Calculated properties

r²SCAN+U run on CsNiGaF6 [P312] finished: spontaneous magnetization = 0.15 T
r²SCAN+U run on SrYPuO6 [P-31c] finished: spontaneous magnetization = 0.081 T
r2SCAN meta-GGA run on V2Fe2Au [P4/mbm] finished: spontaneous magnetization = 0.15 T, spin polarization ratio at the Fermi level = -55 %
r2SCAN meta-GGA run on Yb4Rh7Ge6 [Im-3m] finished: spontaneous magnetization = 0.039 T, spin polarization ratio at the Fermi level = -36 %